Simulation summary

- β-Si3N4(0001) with 6.0 NH2 and 6.0 NH per nm², etch step (*N)2(*NH)Si(NH2) + HF(g) + NH3(g) → (*N)(*NH)SiF(NH2) + *NH + NH3(g) (HF breaking the Si-N back bond (to *N), with NH3 as the proton's relay), 1.50 nm² cell: ωB97M-V//r2SCAN+rVV10 (remark: not checked against measurements) reaction energy (from the separated reactants to the separated products) 0.64 eV, reaction energy (from the separated reactants to the separated products, at the best site found) -0.28 eV, reaction energy (from the separated reactants to the adsorbed products, before desorption) 0.33 eV
- O vacancy defect near the interface of an amorphous SiO2 film with a β-Ga2O3(-201) substrate, 5.1 Å into the amorphous SiO2 from interface 1, total charge 0, reaction: Si-Si + a free H atom → Si• + H-Si, or a bridge of H: LC-ωPBE (remark: one path at one site in one model; not checked against measurements) energy of the initial state relative to the neutral site alone and a free H atom 0.19 eV, energy of the transition state relative to the neutral site alone and a free H atom 0.26 eV, energy of the final state relative to the neutral site alone and a free H atom -1.09 eV
- reaction of RuF5 with HCOOH to form Ru(HCOO)F4 and HF in the gas phase: CCSD(T)//ωB97X-D3(BJ) (remark: the same calculation in ωB97M-V missed its lab check on activation energies; its basis overbinds saddles with such heavy atoms, so the barrier is probably too low) activation enthalpy at 298 K (from separated reactants, quartet path) -65.1 kJ/mol
- m-hafnium oxide, Si-for-Hf substitution complexed with a Lu-for-Hf substitution, charge 0, spin 1/2, about C1 symmetry, nucleus: Hf with 7 O at 2.02 to 2.27 Å, 2.12 Å from the atom with the most spin: PBEsol on HSE06 geometries (remark: a lower, rearranged state exists; the isotropic part lacks core polarization) isotropic ¹⁷⁷Hf hyperfine coupling a -15.1 MHz, axial ¹⁷⁷Hf hyperfine coupling b (A∥ = a + 2b) 0.63 MHz
- H-free a-SiO_xC_y with 9 at.% C (cell composition Si42C10O64), reaction Si-C + H2S → Si-SH + H-C of one molecule with one Si-C bond, single typical site, bond length 1.88 Å, target Si coordination: 2 O and 2 C, leaving C coordination: 4 Si, angles to the bond at C: 87°, 109°, 139°: transition-state theory on r2SCAN+rVV10 (remark: not checked against measurements; the glass is a bond-switching model; no tunnelling or back reaction) log10 of the prefactor in s⁻¹ (including the zero-point term, 900 °C) 11.2
- wurtzite aluminum nitride, Ni-for-Al substitution, charge -2, spin 1/2, about Cs symmetry, nucleus: N with 3 Al at 1.81 to 1.83 Å and 1 Ni at 2.07 Å, 2.07 Å from the atom with the most spin, mean of 2 alike: HSE06 principal ¹⁴N hyperfine value (smallest in size) 0.83 MHz, principal ¹⁴N hyperfine value (middle in size) 1.76 MHz, principal ¹⁴N hyperfine value (largest in size) 4.35 MHz, core-polarization part of the isotropic ¹⁴N hyperfine coupling -0.52 MHz
- amorphous InZnO_x (In/Zn = 1/1), O atom (bonded to 1 In and 3 Zn; 2.91 Å from the defect) at an O vacancy (charge +2; the missing O was bonded to 4 In; nearest metals In at 1.7 Å, In at 2.5 Å, In at 2.7 Å, In at 2.7 Å and Zn at 3.5 Å): LAK on r2SCAN geometries (remark: such values missed their lab check; a learned potential made the glass; the structure isn't a minimum in HSE06) quadrupole coupling C_Q of ¹⁷O -3.89 MHz
- Au at the Mo(110)/TiN(001) coincidence interface, solute coverage 1 atom per 0.84 nm², 12:10 coincidence cell, 26.2° rotation, TiN strained -1.9% and -4.1%: RPBE (remark: the same calculation in r2SCAN missed its lab check; an idealized interface, with no sites tried inside the TiN; the fracture surfaces are metastable) Rice-Wang change in the work of separation per solute atom (negative if embrittling) (solute on the Mo fracture surface) -1.27 eV
- zircon-type hafnium silicate, Y-for-Hf substitution complexed with an Al-for-Si substitution, charge -1, spin 1/2, about Cs symmetry, nucleus: O with 1 Al at 1.79 Å, 1 Hf at 2.26 Å and 1 Y at 2.28 Å, with the most spin: r2SCAN on HSE06 geometries quadrupole coupling eQVzz/h of ¹⁷O -12.9 MHz, net spin on the atom (in its Voronoi cell) 0.740 electrons
- Si2H6* → SiH3SiH2* + H*, Co/Si-terminated CoSi(100), 1.3 iPr-amd nm⁻² precoverage, 1.56 nm² cell, iPr-amd: N,N'-diisopropylacetamidinate: r2SCAN+rVV10//rev-vdW-DF2 (remark: the same calculation in rev-vdW-DF2 missed its lab check on clean surfaces' barriers; the slab's lower magnetic state isn't used; the clean surface's cell may differ in width) energy of the transition state less that on the clean surface, both relative to the gas 0.33 eV
- AlCl3* → AlCl2* + Cl* on the Al-terminated D0₂₃ ZrAl3(110) surface: RPBE//rev-vdW-DF2 activation barrier from the adsorbed reactant 0.15 eV, energy of the transition state relative to the gas-phase reactant -1.23 eV
- MoO2Cl2 on unterminated 4H-SiC(11-20), intact molecule, surface coverage 0.93 nm^-2: r2SCAN+rVV10 (remark: partly dissociated, with a bond stretched by over 18%) deformation energy of the surface 1.71 eV, deformation energy of the adsorbate 4.21 eV, interaction energy of the deformed adsorbate and surface -11.05 eV, nonlocal dispersion term of the adsorption energy -0.52 eV, zero-point energy change on adsorption 0.05 eV, highest harmonic wavenumber of the adsorbate 831 cm-1
- diamond cubic silicon [No. 227], Ge substitutional complexed with an Au substitutional, μ_tot(q = +1) = 2 μB, μ_tot(q = 0) = 3 μB: HSE06 + one-dimensional multiphonon theory (remark: the spin is unsure; from an extrapolated curve; such values missed their lab check badly, and real capture can be far faster) direct multiphonon capture cross-section at 300 K (hole capture at charge 0) 4.9e-15 cm², direct multiphonon capture cross-section at 150 K (hole capture at charge 0) 2.6e-15 cm², direct multiphonon capture cross-section at 450 K (hole capture at charge 0) 6.3e-15 cm², direct multiphonon capture coefficient at 300 K (hole capture at charge 0) 7.6e-08 cm³/s, activation energy of the capture cross-section near 300 K (hole capture at charge 0) 0.02 eV
- reaction 9 Cu(P(CH3)3)(acac)(g) + 13 Al(C2H5)3(g) → Cu9Al4(s) + 9 Al(C2H5)2(acac)(g) + 9 P(CH3)3(g) + 21 C2H4(g) + 21/2 H2(g), acac: acetylacetonate: ωB97M(2) with measured sublimation enthalpies and rev-vdW-DF2's formation energy of the solid (remark: the same calculation in ωB97M-V missed its lab check) reaction enthalpy at 298 K -3.71 eV
- rutile titanium dioxide, Pd-for-Ti substitution, charge -1, spin 1/2, about D2h symmetry, nucleus: Ti with 6 O at 1.87 to 2.00 Å, 3.58 Å from the atom with the most spin, mean of 4 alike: HSE06 (remark: not checked against measurements) quadrupole coupling eQVzz/h of ⁴⁷Ti -28.5 MHz, field-gradient asymmetry η 0.31
- tetragonal silica [No. 92], α-cristobalite structure, tension along [100] under uniaxial stress: r²SCAN transverse strain (along [010], at 8.8% tensile strain) 0.0 %, transverse strain (along [010], at 9.1% tensile strain) 0.0 %, transverse strain (along [010], at 9.4% tensile strain) 0.0 %, transverse strain (along [010], at 10% tensile strain) 0.1 %, transverse strain (along [010], at 12.5% tensile strain) 0.4 %, transverse strain (along [010], at 15% tensile strain) 0.6 %